Simulation summary

With DD-PBE0 on HSE06 geometries, we obtain for Ag on Hf's site in monoclinic HfO2 (space group P21/c) (charge -2, spin 1/2, about C1 symmetry, nucleus: Ag with 4 O at 2.06 to 2.23 Å, part of the defect and with the most spin) (remark: transition-metal guests' couplings missed their lab check; the orbital term is left out, and may be large) an isotropic ¹⁰⁷Ag hyperfine coupling a of 115 MHz and an axial ¹⁰⁷Ag hyperfine coupling b (A∥ = a + 2b) of 35.2 MHz.
With DD-PBE0 on HSE06 geometries, we obtain for an Ag atom occupying a Ga lattice site in gallium arsenide (charge -1, spin 1/2, about C1 symmetry, nucleus: Ag with 4 As at 2.51 to 2.55 Å, part of the defect, 2.55 Å from the atom with the most spin) (remark: transition-metal guests' couplings missed their lab check; sensitive to the k-mesh; the orbital term is left out, and may be large) an isotropic ¹⁰⁷Ag hyperfine coupling a of 17.5 MHz and an axial ¹⁰⁷Ag hyperfine coupling b (A∥ = a + 2b) of -9.74 MHz.